r²SCAN+rVV10//rev-vdW-DF2 predicts that the reaction HI* → H* + I* on Ru(0001) precovered with 1.9 (MeCp) per nm² (1.59 nm² cell) (remark: the same calculation in rev-vdW-DF2 missed its lab check on clean surfaces' barriers; the clean surface's value is doubtful; the clean surface's cell may differ in width) has a change in transition-state energy from the clean surface, with both energies relative to the gas of 0.23 eV.

rev-vdW-DF2 predicts that the reaction Rh(EtCp)(chd)* → Rh(cyclo[C(CHCH3)CHCHCHCH])(chd)* + H* on Rh(211) precovered with 11.2 H per nm² (1.78 nm² cell, chd: 1,3-cyclohexadiene) (remark: this method missed its lab check on clean surfaces' barriers; it binds differently on the clean surface) has a change in transition-state energy from the clean surface, with both energies relative to the gas of 0.57 eV.